Computed values

surface monovacancy on the (10-10) facet of hcp ruthenium, in a larger cell of 165 sites, ideal cut, lowest-energy termination by PBEsol (remark: not checked against measurements) → E_f (relative to bulk) 1.09 eV